Relaxed structures from a DFT study of P on B's site at the B core of the 30° Shockley partial in BAs (F-43m)

They can include metastable forms and reference structures, such as a clean host or a free molecule. Learned potentials proposed many of the starting structures, and made any amorphous part.

The defect in the perfect supercell (As288B287P), relaxed in r2SCAN:
576
Lattice="17.5808 -16.5754 0 17.5808 16.5754 0 0 0 13.5337" pbc="T T T"
As 17.583 -14.502 0
B 19.535 -13.815 0.001
As 13.675 -11.738 0
As 19.533 -11.743 0.001
B 21.485 -11.056 0.001
B 15.628 -11.049 0
As 9.767 -8.977 0
As 15.627 -8.978 0
As 21.481 -8.983 0.002
B 11.72 -8.288 0
B 17.58 -8.288 0
B 23.434 -8.295 0.004
As 11.72 -6.217 0
As 17.577 -6.217 0
As 23.405 -6.219 0.016
B 7.815 -5.526 0
B 13.673 -5.527 0
B 19.528 -5.526 0.001
B 25.347 -5.524 0.031
As 7.815 -3.455 0
As 13.674 -3.456 0
As 19.532 -3.454 0
As 25.391 -3.45 0.004
As 31.264 -3.448 0
B 3.909 -2.764 0
B 9.768 -2.765 0
B 15.627 -2.766 0
B 21.485 -2.762 0.001
B 27.33 -2.716 0.03
As 3.908 -0.693 0
As 9.768 -0.694 0
As 15.628 -0.695 0
As 21.486 -0.69 0.001
As 27.337 -0.655 0.016
As 33.214 -0.685 0.001
B 0.005 0.001 0.001
B 5.861 -0.004 0.001
B 11.721 -0.004 0
B 17.581 -0.003 0
B 23.438 0.002 0.001
B 29.304 0.01 0.003
As 5.859 2.067 0
As 11.722 2.066 0
As 17.581 2.069 0
As 23.44 2.074 0
As 29.303 2.08 0.002
B 7.814 2.755 0.001
B 13.676 2.754 0
B 19.534 2.762 0
B 25.392 2.768 0.001
B 31.258 2.768 0
As 7.81 4.824 0.001
As 13.678 4.823 0.001
As 19.535 4.833 -0.001
As 25.393 4.839 0
B 9.766 5.513 0.003
B 15.629 5.52 0
B 21.488 5.525 0
B 27.347 5.527 0
As 9.765 7.582 0.001
As 15.632 7.592 -0.001
As 21.489 7.597 0
B 11.732 8.233 0.017
B 17.585 8.286 -0.001
B 23.442 8.289 0
As 17.591 10.358 0.001
As 23.443 10.36 0
B 19.541 11.05 0
B 13.725 11.055 0.016
As 19.538 13.121 0
B 15.635 13.816 0.001
As 11.855 10.259 0.211
B 16.605 -13.813 1.692
As 16.604 -11.741 1.692
As 22.464 -11.744 1.692
B 18.556 -11.052 1.692
B 12.697 -11.048 1.692
As 12.697 -8.978 1.692
As 18.554 -8.98 1.693
As 24.415 -8.983 1.694
B 8.791 -8.287 1.691
B 14.65 -8.288 1.692
B 20.506 -8.29 1.694
As 8.792 -6.216 1.691
As 14.649 -6.217 1.692
As 20.495 -6.217 1.699
As 26.366 -6.217 1.694
B 10.744 -5.526 1.691
B 16.601 -5.527 1.692
B 22.438 -5.524 1.706
B 28.318 -5.522 1.728
As 4.886 -3.454 1.692
As 10.745 -3.455 1.692
As 16.603 -3.456 1.692
As 22.457 -3.452 1.694
As 28.323 -3.448 1.693
B 6.839 -2.764 1.692
B 12.697 -2.766 1.692
B 18.555 -2.764 1.692
B 24.412 -2.759 1.694
B 30.28 -2.759 1.691
As 0.981 -0.69 1.692
As 6.838 -0.694 1.692
As 12.698 -0.695 1.692
As 18.557 -0.692 1.692
As 24.413 -0.685 1.694
As 30.28 -0.686 1.693
B 2.933 -0.001 1.692
B 8.791 -0.005 1.693
B 14.652 -0.005 1.692
B 20.509 0 1.692
B 26.36 0.025 1.706
B 32.234 0.001 1.692
As 2.931 2.071 1.692
As 8.791 2.065 1.693
As 14.652 2.065 1.692
As 20.511 2.072 1.692
As 26.366 2.088 1.699
As 32.232 2.073 1.692
B 4.884 2.76 1.692
B 10.745 2.754 1.693
B 16.605 2.759 1.692
B 22.463 2.764 1.692
B 28.323 2.768 1.694
As 10.745 4.824 1.694
As 16.606 4.831 1.692
As 22.464 4.835 1.691
As 28.324 4.838 1.692
B 6.837 5.52 1.692
B 12.704 5.497 1.702
B 18.559 5.524 1.691
B 24.417 5.528 1.692
As 12.709 7.565 1.708
As 18.56 7.595 1.691
As 24.418 7.599 1.691
B 8.788 8.283 1.692
B 14.657 8.282 1.693
B 20.513 8.288 1.691
As 14.682 10.358 1.708
As 20.516 10.359 1.692
B 16.631 11.051 1.7
B 22.468 11.05 1.692
As 16.612 13.124 1.694
B 18.563 13.813 1.692
As 17.582 -14.504 3.384
B 19.535 -13.814 3.384
As 13.673 -11.74 3.384
As 19.534 -11.742 3.384
B 15.627 -11.051 3.384
B 21.487 -11.052 3.384
As 9.767 -8.977 3.384
As 15.625 -8.979 3.384
As 21.485 -8.98 3.384
B 11.72 -8.287 3.383
B 17.578 -8.289 3.384
B 23.438 -8.29 3.384
As 11.72 -6.216 3.383
As 17.573 -6.218 3.386
As 23.433 -6.217 3.385
B 7.816 -5.526 3.383
B 13.672 -5.527 3.383
B 19.523 -5.527 3.387
B 25.388 -5.525 3.384
As 7.816 -3.455 3.383
As 13.674 -3.456 3.383
As 19.53 -3.454 3.385
As 25.392 -3.452 3.383
As 31.258 -3.451 3.384
B 3.91 -2.763 3.384
B 9.769 -2.765 3.384
B 15.627 -2.767 3.383
B 21.484 -2.761 3.385
B 27.345 -2.758 3.384
As 3.909 -0.692 3.384
As 9.768 -0.695 3.384
As 15.628 -0.696 3.383
As 21.484 -0.689 3.385
As 27.345 -0.683 3.385
As 33.211 -0.69 3.383
B 0.003 0 3.384
B 5.862 -0.002 3.384
B 11.722 -0.005 3.384
B 17.58 -0.003 3.383
B 23.437 0.003 3.385
B 29.3 0.003 3.383
As 5.861 2.069 3.384
As 11.722 2.065 3.384
As 17.582 2.069 3.383
As 23.439 2.075 3.384
As 29.301 2.075 3.383
B 13.678 2.749 3.387
B 7.814 2.758 3.384
B 19.534 2.762 3.383
B 25.39 2.774 3.387
B 31.255 2.763 3.383
As 7.814 4.83 3.384
As 13.68 4.817 3.389
As 19.536 4.833 3.383
As 25.392 4.842 3.386
B 9.767 5.52 3.384
B 15.63 5.519 3.384
B 21.488 5.526 3.383
B 27.347 5.528 3.384
As 9.765 7.592 3.384
As 15.633 7.592 3.385
As 21.49 7.597 3.383
B 11.719 8.28 3.385
B 17.586 8.286 3.384
B 23.442 8.29 3.383
As 11.723 10.357 3.401
As 17.597 10.358 3.388
As 23.445 10.36 3.383
B 19.546 11.05 3.387
B 13.679 11.053 3.385
As 19.539 13.122 3.384
B 15.631 13.814 3.383
B 16.605 -13.813 5.075
As 16.604 -11.742 5.075
As 22.464 -11.743 5.075
B 18.557 -11.052 5.075
B 12.696 -11.05 5.075
As 12.696 -8.979 5.075
As 18.555 -8.98 5.075
As 24.415 -8.98 5.075
B 8.79 -8.286 5.075
B 14.649 -8.289 5.075
B 20.508 -8.289 5.075
As 8.792 -6.216 5.075
As 14.646 -6.218 5.075
As 20.505 -6.217 5.075
As 26.367 -6.218 5.075
B 10.744 -5.526 5.075
B 16.596 -5.527 5.075
B 22.459 -5.525 5.075
B 28.318 -5.521 5.074
As 4.888 -3.454 5.075
As 10.745 -3.456 5.075
As 16.602 -3.456 5.075
As 22.462 -3.453 5.075
As 28.324 -3.449 5.074
B 6.84 -2.764 5.075
B 12.698 -2.766 5.075
B 18.554 -2.763 5.075
B 24.414 -2.761 5.075
B 30.278 -2.76 5.075
As 0.979 -0.691 5.075
As 6.839 -0.693 5.075
As 12.698 -0.696 5.075
As 18.555 -0.692 5.075
As 24.415 -0.689 5.075
As 30.277 -0.689 5.075
B 2.932 -0.001 5.075
B 8.792 -0.004 5.075
B 14.653 -0.009 5.075
B 20.507 0.001 5.075
B 26.368 0.005 5.075
B 32.232 0.001 5.075
As 2.931 2.071 5.075
As 8.792 2.068 5.075
As 14.655 2.059 5.075
As 20.51 2.073 5.075
As 26.369 2.078 5.075
As 32.232 2.072 5.075
B 4.884 2.76 5.075
B 10.745 2.757 5.075
B 16.606 2.757 5.075
B 22.462 2.765 5.075
B 28.323 2.765 5.075
As 10.745 4.829 5.075
As 16.608 4.829 5.075
As 22.464 4.837 5.075
As 28.324 4.836 5.075
B 6.837 5.522 5.075
B 12.699 5.515 5.075
B 18.56 5.523 5.075
B 24.415 5.533 5.075
As 12.699 7.589 5.075
As 18.563 7.595 5.075
As 24.417 7.601 5.075
B 8.787 8.286 5.075
B 14.653 8.285 5.075
B 20.515 8.287 5.075
As 14.658 10.359 5.074
As 20.523 10.359 5.075
B 16.612 11.05 5.074
B 22.472 11.05 5.075
As 16.608 13.122 5.075
B 18.562 13.813 5.075
As 11.723 10.357 6.747
As 17.582 -14.504 6.766
B 19.535 -13.814 6.767
As 13.673 -11.74 6.766
As 19.534 -11.742 6.767
B 15.627 -11.051 6.766
B 21.487 -11.052 6.767
As 9.767 -8.977 6.766
As 15.625 -8.979 6.766
As 21.485 -8.98 6.767
B 11.72 -8.287 6.767
B 17.578 -8.289 6.766
B 23.438 -8.289 6.766
As 11.72 -6.217 6.767
As 17.573 -6.218 6.765
As 23.433 -6.217 6.765
B 7.816 -5.526 6.767
B 13.672 -5.527 6.767
B 19.523 -5.527 6.763
B 25.388 -5.525 6.766
As 7.816 -3.455 6.767
As 13.674 -3.456 6.767
As 19.53 -3.454 6.766
As 25.392 -3.452 6.767
As 31.258 -3.451 6.765
B 3.911 -2.763 6.766
B 9.768 -2.765 6.767
B 15.627 -2.766 6.768
B 21.484 -2.761 6.765
B 27.345 -2.757 6.765
As 3.91 -0.692 6.766
As 9.768 -0.695 6.767
As 15.628 -0.696 6.768
As 21.484 -0.689 6.765
As 27.345 -0.683 6.765
As 33.211 -0.69 6.766
B 0.003 0 6.766
B 5.862 -0.002 6.767
B 11.722 -0.005 6.766
B 17.58 -0.003 6.767
B 23.437 0.003 6.765
B 29.3 0.003 6.766
As 5.861 2.069 6.767
As 11.722 2.065 6.766
As 17.582 2.069 6.767
As 23.439 2.075 6.765
As 29.301 2.075 6.766
B 13.678 2.75 6.763
B 7.815 2.758 6.767
B 19.534 2.762 6.767
B 25.39 2.774 6.762
B 31.255 2.763 6.766
As 7.814 4.83 6.767
As 13.68 4.818 6.761
As 19.536 4.833 6.767
As 25.392 4.842 6.764
B 9.767 5.519 6.767
B 15.63 5.519 6.765
B 21.488 5.526 6.767
B 27.347 5.528 6.766
As 9.765 7.592 6.766
As 15.633 7.592 6.764
As 21.49 7.597 6.767
B 11.719 8.281 6.765
B 17.586 8.286 6.765
B 23.442 8.29 6.767
As 17.597 10.359 6.761
As 23.445 10.361 6.768
B 19.546 11.05 6.763
B 13.679 11.053 6.764
As 19.539 13.122 6.766
B 15.631 13.814 6.766
B 22.438 -5.524 8.444
B 28.318 -5.521 8.421
B 26.36 0.025 8.444
B 12.705 5.497 8.449
As 12.709 7.565 8.442
As 14.683 10.358 8.441
B 16.631 11.052 8.448
B 16.605 -13.813 8.458
As 16.604 -11.741 8.458
As 22.464 -11.744 8.458
B 18.556 -11.052 8.458
B 12.697 -11.048 8.458
As 12.697 -8.978 8.458
As 18.554 -8.98 8.458
As 24.415 -8.983 8.457
B 8.791 -8.287 8.459
B 14.65 -8.288 8.459
B 20.506 -8.29 8.457
As 8.792 -6.216 8.459
As 14.649 -6.217 8.459
As 20.495 -6.217 8.452
As 26.366 -6.217 8.456
B 10.744 -5.526 8.459
B 16.601 -5.527 8.458
As 4.886 -3.454 8.458
As 10.744 -3.455 8.459
As 16.603 -3.456 8.459
As 22.457 -3.452 8.456
As 28.323 -3.448 8.456
B 6.839 -2.765 8.458
B 12.697 -2.766 8.459
B 18.556 -2.764 8.458
B 24.413 -2.759 8.456
B 30.28 -2.759 8.458
As 0.981 -0.69 8.458
As 6.838 -0.694 8.458
As 12.698 -0.695 8.459
As 18.557 -0.692 8.458
As 24.413 -0.685 8.455
As 30.28 -0.686 8.456
B 2.933 -0.001 8.458
B 8.791 -0.005 8.458
B 14.652 -0.006 8.459
B 20.509 0 8.458
B 32.234 0.002 8.458
As 2.931 2.071 8.458
As 8.791 2.065 8.458
As 14.653 2.065 8.458
As 20.511 2.072 8.458
As 26.366 2.088 8.451
As 32.232 2.074 8.458
B 4.884 2.76 8.458
B 10.745 2.754 8.458
B 16.605 2.759 8.458
B 22.463 2.764 8.458
B 28.323 2.768 8.456
As 10.745 4.824 8.456
As 16.606 4.831 8.458
As 22.464 4.835 8.458
As 28.324 4.838 8.457
B 6.837 5.52 8.458
B 18.559 5.524 8.458
B 24.417 5.528 8.458
As 18.561 7.595 8.458
As 24.418 7.599 8.459
B 8.789 8.283 8.458
B 14.658 8.282 8.457
B 20.514 8.287 8.458
As 20.516 10.359 8.458
B 22.468 11.05 8.458
As 16.612 13.124 8.455
B 18.563 13.813 8.457
As 11.857 10.26 9.936
As 17.583 -14.502 10.15
B 19.535 -13.815 10.15
As 13.675 -11.738 10.149
As 19.533 -11.743 10.15
B 21.485 -11.056 10.15
As 21.481 -8.983 10.148
B 23.434 -8.295 10.147
As 23.405 -6.219 10.134
B 19.528 -5.526 10.149
B 25.348 -5.524 10.12
As 25.391 -3.45 10.146
As 31.264 -3.448 10.149
B 21.485 -2.761 10.149
B 27.33 -2.716 10.119
As 21.486 -0.69 10.149
As 27.337 -0.655 10.133
As 33.215 -0.685 10.149
B 0.004 0.001 10.149
B 5.861 -0.004 10.15
B 23.438 0.002 10.149
B 29.305 0.01 10.146
As 23.44 2.074 10.15
As 29.303 2.08 10.148
B 7.813 2.755 10.15
B 25.392 2.768 10.149
B 31.258 2.768 10.149
As 7.81 4.824 10.149
As 13.678 4.823 10.148
As 25.393 4.839 10.15
B 9.766 5.514 10.148
B 27.347 5.527 10.15
As 9.765 7.582 10.149
B 11.733 8.234 10.133
As 17.591 10.358 10.148
B 19.541 11.05 10.15
B 13.726 11.055 10.133
B 15.635 13.816 10.148
B 15.628 -11.049 10.15
As 9.767 -8.977 10.15
As 15.627 -8.978 10.15
B 11.72 -8.288 10.15
B 17.58 -8.288 10.15
As 11.72 -6.217 10.15
As 17.577 -6.217 10.15
B 7.815 -5.526 10.15
B 13.673 -5.527 10.15
As 7.815 -3.455 10.15
As 13.674 -3.456 10.15
As 19.532 -3.454 10.15
B 3.909 -2.764 10.15
B 9.768 -2.765 10.15
B 15.627 -2.766 10.15
As 3.908 -0.693 10.15
As 9.768 -0.694 10.15
As 15.628 -0.695 10.15
B 11.721 -0.004 10.15
B 17.581 -0.002 10.15
As 5.859 2.067 10.15
As 11.722 2.066 10.15
As 17.582 2.069 10.15
B 13.676 2.754 10.15
B 19.534 2.761 10.15
As 19.535 4.833 10.15
B 15.629 5.52 10.15
B 21.488 5.525 10.15
As 15.632 7.592 10.15
As 21.489 7.597 10.15
B 17.585 8.286 10.15
B 23.442 8.289 10.15
As 23.444 10.36 10.15
As 19.538 13.122 10.15
B 16.611 -13.804 11.842
As 22.454 -11.757 11.842
As 16.608 -11.736 11.842
B 12.697 -11.049 11.842
B 18.559 -11.048 11.842
As 12.697 -8.978 11.842
As 18.557 -8.978 11.842
As 24.392 -9.014 11.842
B 8.791 -8.287 11.842
B 14.65 -8.288 11.842
B 20.51 -8.288 11.842
As 26.087 -6.328 11.843
As 8.791 -6.216 11.842
As 14.649 -6.217 11.842
As 20.503 -6.216 11.842
B 10.744 -5.526 11.842
B 16.602 -5.527 11.842
B 22.454 -5.523 11.842
P 28.313 -5.513 11.841
As 4.886 -3.454 11.842
As 10.744 -3.455 11.842
As 16.603 -3.455 11.842
As 22.46 -3.451 11.842
As 28.332 -3.137 11.842
B 6.838 -2.764 11.842
B 12.697 -2.766 11.842
B 18.556 -2.764 11.842
B 24.415 -2.761 11.842
B 30.32 -2.714 11.841
As 0.978 -0.693 11.842
As 6.838 -0.693 11.842
As 12.698 -0.694 11.842
As 18.557 -0.692 11.842
As 24.414 -0.687 11.842
As 30.302 -0.653 11.841
B 2.93 -0.004 11.842
B 8.791 -0.004 11.842
B 14.652 -0.006 11.842
B 20.51 0 11.842
B 26.365 0.01 11.842
B 32.254 0.025 11.842
As 2.927 2.065 11.842
As 8.791 2.067 11.842
As 14.652 2.065 11.842
As 20.511 2.071 11.842
As 26.368 2.08 11.842
As 32.242 2.087 11.842
B 4.878 2.751 11.842
B 10.745 2.756 11.842
B 16.605 2.758 11.842
B 22.463 2.764 11.842
B 28.324 2.766 11.842
As 10.744 4.827 11.842
As 16.606 4.83 11.842
As 22.464 4.835 11.842
As 28.324 4.837 11.842
B 6.821 5.494 11.842
B 12.701 5.512 11.842
B 18.558 5.524 11.842
B 24.417 5.528 11.842
As 12.702 7.581 11.842
As 18.561 7.596 11.842
As 24.418 7.599 11.842
B 8.761 8.229 11.842
B 14.655 8.283 11.842
B 20.514 8.287 11.842
As 14.664 10.358 11.841
As 20.516 10.359 11.842
B 16.614 11.049 11.841
B 22.468 11.05 11.842
As 16.608 13.122 11.841
B 18.561 13.812 11.842
